Computed values

PBE predicts that the (001) surface of HfTiO4 (space group P2/c) (5.1 Å film) has an E_vac − E_VBM of 6.09 eV.